Computed values

L12 VPd3
functional: PBEsol
total magnetic moment per atom: 0.30 μB/atom